Calculated properties

RuCaF$_{6}$ in R-3 | DFT-HSE06 | calculated electronic band gap 2.46 eV
InAg$_{3}$La$_{3}$ in C2/m | DFT-r2SCAN | Bader partial charge averaged over La sites 1.30 e | Bader partial charge averaged over Ag sites -1.12 e | Bader partial charge averaged over In sites -0.53 e
RhNiYGe$_{2}$ in P4/nmm | DFT-r2SCAN | wavelength of the dip in reflectivity 580 nm | R$_{min}$ at the reflectivity dip 46 %
Ti5FeCo4 in P4/mmm | DFT-r2SCAN | V/N 13.3 Å^3/atom
Ti3NbGa in P21/m | DFT-r2SCAN | Bader partial charge averaged over Ti sites 0.70 e | Bader partial charge averaged over Nb sites -0.77 e | Bader partial charge averaged over Ga sites -1.34 e
Fe$_{2}$AgCl$_{8}$ in C2/m | r2SCAN+U+rVV10 shifted to the HSE06 gap | calculated absorption threshold measured from the band-gap energy 0.15 eV | direct optical absorption onset E$_{onset}$ at 10 μm⁻¹ 1.50 eV | α at 589 nm (direct transitions only) 18 per μm | η$_{max}$ of an ideal 0.5 μm thick solar cell (direct transitions only) 27.5 %
tetragonal TlSe in I4/mcm | r2SCAN + SOC | valence-band spin-splitting energy 0.00 meV | valence-band spin-splitting constant 0.00 eV Å | conduction band spin-splitting energy 0.00 meV | coefficient α of the linear-in-k spin splitting in the conduction band 0.00 eV Å
K2CeAcO4 in P2/m | r2SCAN+U | K 3p orbital occupancy per atom 5.9 | occupied K 3p band center relative to the valence band maximum -15.21 eV | Ce 5d orbital occupancy per atom 1.2 | occupied Ce 5d band center relative to the valence band maximum -4.09 eV | Ce 4f orbital occupancy per atom 1.2 | occupied Ce 4f band center relative to the valence band maximum -0.36 eV
In$_{2}$Au$_{3}$Sb$_{2}$ in C2/m | DFT-r2SCAN | average atomic basin volume of gold from Bader analysis 24.7 Å3 | average atomic basin volume of indium from Bader analysis 21.1 Å3 | average atomic basin volume of antimony from Bader analysis 26.1 Å3
TlS$_{2}$AtO$_{8}$ in C2/m | DFT-r2SCAN | electron effective mass along the b axis 0.79 mₑ | effective mass of electrons at an angle of 8° to the crystallographic c axis 5.0 mₑ
Cs2UI5Cl in I4mm | r2SCAN+U | in-plane (ab) hole effective mass 5.3 mₑ
Ga$_{2}$Cu in Fm-3m | DFT-r2SCAN | absorption cross section per particle volume (C$_{abs}$/V) for a small sphere immersed in water, 400 to 700 nm 8.1 μm²/μm³ | absorption cross section per particle volume (C$_{abs}$/V) for a small sphere immersed in water, 700 to 1350 nm 3.0 μm²/μm³
Sc$_{4}$SiTe$_{2}$Se in P2/m | DFT-r2SCAN | d$_{NN}$(Sc–Si) 2.64 angstrom | d$_{NN}$(Sc–Se) 2.75 angstrom | d$_{NN}$(Sc–Te) 2.93 angstrom
Zr2O(AsO4)2 in Cmce | r2SCAN shifted to the HSE06 gap | n(0) 1.81 | high-frequency relative permittivity 3.27 | 589 nm refractive index 1.84 | zero-frequency electronic birefringence Δn(0) 0.149 | refractive-index anisotropy at 589 nm 0.162 | constringence 42
TcUCd$_{2}$O$_{8}$ in Cmmm | DFT-r2SCAN | ΔE to next VB (same spin) 1.29 eV
Ba2In3Ga4Sn in P-4m2 | DFT-r2SCAN | ρ × λ (worst axis) 84.7 ×10⁻¹⁶ Ω m²